gas-phase abstraction step Al(CH3CH(CH3)O)(CH3)2 + O → Al(CH3C(CH3)O)(CH3)2 + OH
functional: ωB97X-D3(BJ)
d(C-H) for the reacting bond of reactant 1: 1.11 Å
Mayer bond order of the reacting C-H bond in the first reactant: 0.92
Hirshfeld partial charge on the Al atom of the first reactant: 0.61 e
partial charge on the reacting carbon atom of the first reactant (Hirshfeld): 0.03 e